{"compound": "CSi11", "space_group": "P3m1", "method": "GFN1-xTB (tight binding)", "calculated band gap [eV]": 0.15}